Calculated properties

| Compound | Space group | Theory | Result |
|---|---|---|---|
| PuPbCs2O6 | C2/m | r2SCAN shifted to the HSE06 gap | static index of refraction (electronic only) 2.46; high-frequency relative permittivity 6.04; optical constant n at 589 nm 2.88; long-wavelength birefringence 0.129; birefringence value (Δn) at λ = 589 nm 0.359; lowest photon energy with direct absorption coefficient α_dir ≥ 1 μm⁻¹ 1.69 eV |
| BiSbSe3 | Pnma | r2SCAN shifted to the HSE06 gap + SOC | static index of refraction (electronic only) 3.99; high-frequency relative permittivity 15.9; optical constant n at 589 nm 4.77; long-wavelength birefringence 0.398; birefringence value (Δn) at λ = 589 nm 0.546; lowest photon energy with direct absorption coefficient α_dir ≥ 1 μm⁻¹ 1.05 eV |
| dirubidium oxalate | Pbam | r2SCAN shifted to the HSE06 gap | static index of refraction (electronic only) 1.57; high-frequency relative permittivity 2.47; optical constant n at 589 nm 1.59; long-wavelength birefringence 0.187; birefringence value (Δn) at λ = 589 nm 0.200; Abbe value 57 |
| Pb3CdCl8 | C222 | r2SCAN shifted to the HSE06 gap + SOC | static index of refraction (electronic only) 2.01; high-frequency relative permittivity 4.03; optical constant n at 589 nm 2.12; long-wavelength birefringence 0.099; birefringence value (Δn) at λ = 589 nm 0.160; lowest photon energy with direct absorption coefficient α_dir ≥ 1 μm⁻¹ 2.74 eV |
| PbScRb | P4/nmm | r2SCAN shifted to the HSE06 gap | static index of refraction (electronic only) 3.29; high-frequency relative permittivity 10.8; optical constant n at 589 nm 3.50; long-wavelength birefringence 0.581; birefringence value (Δn) at λ = 589 nm 0.724; lowest photon energy with direct absorption coefficient α_dir ≥ 1 μm⁻¹ 1.19 eV |
| C6H8Na2O11S2 | P-1 | r2SCAN+rVV10 shifted to the HSE06 gap | static index of refraction (electronic only) 1.71; high-frequency relative permittivity 2.92; optical constant n at 589 nm 1.75; long-wavelength birefringence 0.248; birefringence value (Δn) at λ = 589 nm 0.287; Abbe value 26 |
| BiRb | P2_1/c | r2SCAN+rVV10 shifted to the HSE06 gap | static index of refraction (electronic only) 3.15; high-frequency relative permittivity 9.90; optical constant n at 589 nm 3.40; long-wavelength birefringence 0.623; birefringence value (Δn) at λ = 589 nm 0.906; lowest photon energy with direct absorption coefficient α_dir ≥ 1 μm⁻¹ 0.89 eV |
| SbI3Cl8 | P-1 | r2SCAN+rVV10 shifted to the HSE06 gap | static index of refraction (electronic only) 2.15; high-frequency relative permittivity 4.63; optical constant n at 589 nm 2.36; long-wavelength birefringence 0.569; birefringence value (Δn) at λ = 589 nm 0.783; lowest photon energy with direct absorption coefficient α_dir ≥ 1 μm⁻¹ 2.24 eV |
| GdFe(CN)6·4H2O | Cmcm | r2SCAN+rVV10 shifted to the HSE06 gap | static index of refraction (electronic only) 1.66; high-frequency relative permittivity 2.76; optical constant n at 589 nm 1.69; long-wavelength birefringence 0.018; birefringence value (Δn) at λ = 589 nm 0.023; Abbe value 30 |
| Sn2Ga2Ca3SiO12 | I4_1/acd | r2SCAN shifted to the HSE06 gap | static index of refraction (electronic only) 1.81; high-frequency relative permittivity 3.26; optical constant n at 589 nm 1.83; long-wavelength birefringence 0.001; birefringence value (Δn) at λ = 589 nm 0.001; Abbe value 48 |
| LaZnF5 | C2/c | r2SCAN shifted to the HSE06 gap | static index of refraction (electronic only) 1.47; high-frequency relative permittivity 2.17; optical constant n at 589 nm 1.48; long-wavelength birefringence 0.017; birefringence value (Δn) at λ = 589 nm 0.018; Abbe value 85 |
| C15H13ClN2O2S | P-1 | r2SCAN+rVV10 shifted to the HSE06 gap | static index of refraction (electronic only) 1.87; high-frequency relative permittivity 3.49; optical constant n at 589 nm 1.95; long-wavelength birefringence 0.451; birefringence value (Δn) at λ = 589 nm 0.546; Abbe value 12 |